Calculated properties

ordered Mg0.5Hg0.5Ge0.5Si0.5As0.5P1.5 [P1] / r2SCAN+rVV10 / net magnetic moment: 0.00 μB/atom